Mg2Zn3SSe4 in R3m / LDA+U / calculated band gap: 1.83 eV
zinc blende Si0.5Ge0.5 / PET-OMat-S (machine-learned potential) / volume: 22.0 Å³ per atom
ordered Cd0.5Hg0.5Se in P-4m2, no. 115 / B1WC (remark: doubtful: it includes the strain energy of another functional's geometry) / energy of mixing from CdSe and HgSe in the F-43m structure: 15.84 meV/atom
La3YO8 in Cm, no. 8 / PBEsol (remark: doubtful) / hole mass (harmonic mean over directions): 2.159 m_e